Computed values

When the negatively charged NV center with a side-site germanium atom in diamond strained by (+2%, +2%, +2%) is calculated with VASP (PBE, k-mesh), the zero-phonon line is 1.587 eV, the Huang-Rhys factor S is 3.28 and the Stark dipole along z is 1.77 D.
We ran ΔSCF with r2SCAN (spin-purified singlet) on strained hexagonal BN (ε = (+2.5, +2.5)%) with C impurities at (0,-1), (1,-1) and (1,1) on the boron sublattice and at (0,-2), (0,0) and (1,0) on the nitrogen sublattice and found that its zero-phonon line is 1.691 eV.
We ran VASP (PBE, k-mesh) on NV⁻ in 3C-SiC at (−1.2, −1.2, 0)% strain and found that its zero-phonon line is 1.024 eV and its Huang-Rhys factor S is 1.36.
We ran VASP (PBE, k-mesh) on the neutral OV center in 3C-SiC under (−1, −1, −1)% strain and found that its zero-phonon line is 1.154 eV and its Huang-Rhys factor S is 1.46.